DFT results

orthorhombic ordered CaCd0.5Zn0.5Se2 [No. 38] by DFT (PBEsol) → volume 29.5 Å³/atom
TaAlRu3 [Cmcm] by HSE06 hybrid DFT → volume 14.3 Å³/atom